Calculated properties

H/Si(100)-(2×1) at 1 ML coverage (one H on each dimerized Si), band of the C-C stretch of CH3 bonded to C (mixed with the C-C stretch of CH bonded to two C; the higher in wavenumber of 2 such; 2 modes per cell) at the reacting site after the step Si-H* + Ir(acac)3 → Si-Ir(acac)2* + Hacac, cell area 1.2 nm² by GGA-PBEsol (remark: the product may have lower forms) => mean bond length ⟨r⟩ of the stretching bonds 1.497 Å
CuAu-I ordered InGaAs2 [P-4m2, No. 115], nearest-neighbor Zn_Ga–H_i pair, alloy with ordered site occupancies, energetically preferred defect structure taken separately for each charge by r²SCAN (remark: not checked against measurements) => defect relaxation volume for q = 0 10.7 Å³, formation energy sensitivity to equibiaxial tensile strain in the (001) plane for the defect with charge 0, ∂E_form/∂ε -63 meV/%, minimum strain derivative of the defect formation energy over orientations, uniaxial tension along [100] of the tetragonal cell, charge state 0 -47 meV/%, max ∂E_form/∂ε for uniaxial stress along tetragonal [100], tension positive, maximum taken over orientations, charge state q = 0 -15 meV/%